First-principles data

CCHCHCCHCC* → CCHCHC* + CHCC* on Mo(110) was studied in rev-vdW-DF2 (remark: not checked against measurements), where its reaction energy (each species adsorbed separately) equals -0.13 eV.

Within r2SCAN on r2SCAN+rVV10 geometries, the reaction Si-N + HF → Si-F + H-N of one molecule with one Si-N bond in amorphous SiOCN with 11 at.% H (Si40O40N18C10H14 model) (for one typical Si–N bond of length 1.72 Å, Si bound to 2 O and 2 N, departing N bound to 3 Si, Si–N–Si angles of 122° and 127° to this bond) (remark: the same calculation in r2SCAN+rVV10 missed its lab check on reaction energies; the glass is a bond-switching model; the attacked bond doesn't fully break) is found to have a reaction energy (from the free gas and the empty glass, negative if favourable) of 0.54 eV.

Within optB88-vdW//rev-vdW-DF2, RuCl(CO)3* → RuCl(CO)2* + CO* on Ru(0001) (remark: this method puts whole depositions too far uphill) is found to have a reaction energy (each species adsorbed separately) of 0.17 eV.

The ligand transfer F* + Hacac → acac* + HF, which hands acac to a top Si atom (originally bonded to 3 O and 1 F) on α-cristobalite SiO2(101) with 4.9 F atoms per nm² (surface unit cell of 1.63 nm²) was studied in ωB97M-V//r2SCAN+rVV10 (remark: not checked against measurements; the product has a lower form), where its reaction energy (from the separated reactants to the separated products) equals 0.67 eV and its desorption energy of the gaseous product equals 0.44 eV.

The reaction Si-H + NH3 → Si-NH2 + H2 of one molecule with one Si-H bond in hydrogenated amorphous silicon carbide (SiC:H) with 42% H (modelled as Si40C44H60) (at one 1.49 Å bond picked for a low transition state, with the attacked Si bonded to 1 H and 3 C, and the leaving H to 1 Si) was studied in PBE0-D3(BJ) on r2SCAN+rVV10 geometries (remark: the same calculation in r2SCAN+rVV10 missed its lab check on reaction energies; the glass is a bond-switching model), where its reaction energy (from the free gas and the empty glass, with the by-product removed to the gas, negative if favourable) equals -0.39 eV.

Within rev-vdW-DF2//r2SCAN+rVV10, the reaction Hf(NEtMe)4 → Hf(NEtMe)3* + NEtMe* (Hf(NEtMe)4 = tetrakis(ethylmethylamido)hafnium) at a full inhibitor layer of ethanol (bound by EtOH → C2H5O* + ½ H2; 6.7 per nm²), less one molecule per cell, on bare W(110) slab (1.48 nm² surface unit cell) (remark: not checked against measurements; a product has no bond to the surface, and might desorb; the reference layer relaxed to a lower form) is found to have a reaction energy (from the separated reactants to the adsorbed products) of 1.72 eV.

The etch step (*Ge)2GeF2 → the surface without it + GeF2(g) (GeF2 leaving; once the site has reacted with 1 F2) on (100)-(2×1) Si0.5Ge0.5 with one F on each dimer atom (surface unit cell of 1.22 nm²) was studied in rev-vdW-DF2//r2SCAN+rVV10 (remark: r2SCAN+rVV10 missed its lab check on desorption; one random arrangement of the alloy), where its reaction energy (to the separated products) equals 1.45 eV and its desorption energy of the gaseous product equals 0.75 eV.

Within optB88-vdW//rev-vdW-DF2, N–O bond cleavage in adsorbed NO, leaving N* and O*, on Al3Ti(110) with Al termination (remark: not checked against measurements) is found to have a reaction energy (each species adsorbed separately) of -3.63 eV.

The ligand transfer F* + Hacac → acac* + HF, which hands acac to a top Al atom (originally bonded to 4 F and 2 O) on amorphous-state AlOF (surface unit cell of 1.39 nm²) was studied in r2SCAN+rVV10 (remark: not checked against measurements; one site of one small amorphous model; other bonds change too; the starting site has a lower form), where its reaction energy (from the separated reactants to the adsorbed products, before desorption) equals 0.55 eV.

Within rev-vdW-DF2//r2SCAN+rVV10, the reaction [C6H5N]H* + HfCp(NMe2)3 → [C6H5N]Hf(C5H5)(NMe2)2* + HNMe2 (HfCp(NMe2)3 = (cyclopentadienyl)tris(dimethylamido)hafnium) at a full inhibitor layer of aniline (bound by aniline + OH* → C6H6N* + H2O; 4.2 per nm²), less one molecule per cell, on amorphous HfO2 surface with an OH density of 6.7 nm⁻² (1.19 nm² surface unit cell) (remark: not checked against measurements; one patch of a glass that a learned potential made) is found to have a reaction energy (from the separated reactants to the adsorbed products) of 0.95 eV.

Within RPBE//rev-vdW-DF2, *CH3Cl → *CH3 + *Cl on theta-CuAl2(001) (Al-terminated) (remark: not checked against measurements) is found to have a reaction energy (each species adsorbed separately) of -1.94 eV.

the reaction ScCpCl* → ScCl* + (Cp)* on Al/Sc-terminated Al3Sc(111) was studied in r2SCAN+rVV10//rev-vdW-DF2 (remark: this method puts whole depositions too far uphill), where its reaction energy (each species adsorbed separately) equals 1.09 eV.

Within r2SCAN+rVV10//rev-vdW-DF2, the reaction SiOCH(CH3)2* → CH3CH(CH3)O* + Si* on Si-terminated C54-TiSi2(111) (remark: not checked against measurements; the surface itself rearranges) is found to have a reaction energy (each species adsorbed separately) of -0.08 eV.

Within optB88-vdW//r2SCAN+rVV10, the reaction O-H* + MoO2Cl2 → O-MoO2Cl* + HCl at a full inhibitor layer of butyltrihydroxysilane (bound by Si(nBu)(OH)3 + OH* → SiC4H11O3* + H2O; 3.6 per nm²), less one molecule per cell, on amorphous Al2O3 surface with an OH density of 7.2 nm⁻² (1.11 nm² surface unit cell) (remark: not checked against measurements; one patch of a glass that a learned potential made; the separated products may be too high; the slab has a lower form) is found to have a reaction energy (from the separated reactants to the separated products) of -0.44 eV.

splitting of chemisorbed AlCl3F into adsorbed AlCl3 and a fluorine adatom on Al-terminated Al3Ta(110) was studied in optB88-vdW//rev-vdW-DF2 (remark: this method puts whole depositions too far uphill), where its reaction energy (each species adsorbed separately) equals 0.14 eV.

Within ωB97M-V//r2SCAN+rVV10, the reaction H* + H* → H2(g) (recombinative desorption) at two neighbouring rebonded atoms at a step's foot (Si-H and Si-H) on H-passivated Si(001)-(2×1) with rebonded SB step edges (surface cell area 4.73 nm²) (remark: not checked against measurements) is found to have a reaction energy (to the separated products) of 2.73 eV, a reaction energy (to the adsorbed products, before desorption) of 2.65 eV and a desorption energy of the gaseous product of 0.08 eV.

The ligand transfer Cl* + Zn(C2H5)2 → C2H5* + ZnCl(C2H5), which hands C2H5 to a top Cu atom (originally bonded to 4 Cl) on (001) CuCl2 (surface unit cell of 1.67 nm²) was studied in r2SCAN+rVV10 (remark: not checked against measurements; a lower magnetic state may exist; the product has a lower form), where its reaction energy (from the separated reactants to the separated products) equals 0.52 eV and its desorption energy of the gaseous product equals 1.31 eV.

Within rev-vdW-DF2, CHNH2(ads) → CNH2(ads) + H(ads) on Ti5Si3(0001) with mixed Si/Ti termination (remark: not checked against measurements; the program warned about an electronic state) is found to have a reaction energy (each species adsorbed separately) of -0.91 eV.

The reaction MoO2Br2 → MoO2Br* + Br* on amorphous Ta2O5 surface with an OH density of 4.7 nm⁻² (1.27 nm² surface unit cell) was studied in r2SCAN+rVV10 (remark: not checked against measurements; one patch of a glass that a learned potential made; other bonds change too; the slab has a lower form), where its reaction energy (from the separated reactants to the adsorbed products, with the surface annealed) equals -2.01 eV.

The reaction Cl* + H* → HCl(g) (recombinative desorption) at neighbouring atoms of two dimers in one row (Si-Cl and C-H) on otherwise H-covered Si(001) with a (2×1) reconstruction (surface cell area 2.36 nm²) was studied in rev-vdW-DF2//r2SCAN+rVV10 (remark: not checked against measurements; other bonds change too; the surface rearranged as it relaxed), where its reaction energy (to the separated products) equals 3.46 eV, its reaction energy (to the adsorbed products, before desorption) equals 3.19 eV and its desorption energy of the gaseous product equals 0.27 eV.

Within rev-vdW-DF2, CH2NCH2(ads) → CH2NCH(ads) + H(ads) on NiSi(111) with mixed Ni/Si termination (remark: not checked against measurements) is found to have a reaction energy (each species adsorbed separately) of 0.15 eV.

Within optB88-vdW//r2SCAN+rVV10, the reaction Zr(NMe2)4 → Zr(NMe2)3* + NMe2* (Zr(NMe2)4 = tetrakis(dimethylamido)zirconium) at a full inhibitor layer of (dimethylamino)trimethylsilane (bound by SiMe3(NMe2) + H* → SiC3H9* + C2H7N; 3.0 per nm²) on m-ZrO2(-111) hydroxylated with 4.5 bridging OH nm⁻² (1.33 nm² surface unit cell) (remark: not checked against measurements; other bonds change too) is found to have a reaction energy (from the separated reactants to the adsorbed products) of 0.94 eV.

Within RPBE//rev-vdW-DF2, BHOC(CF3)(CHC(CF3)(O))* → BOC(CF3)(CHC(CF3)(O))* + H* on Ir(111) (remark: not checked against measurements) is found to have a reaction energy (each species adsorbed separately) of -0.47 eV.

Within RPBE//rev-vdW-DF2, H loss from CH3CH2C* to give CH3CHC* and H* on the Si-terminated (10-11) facet of hexagonal-phase MoSi2 (remark: not checked against measurements) is found to have a reaction energy (each species adsorbed separately) of -0.06 eV.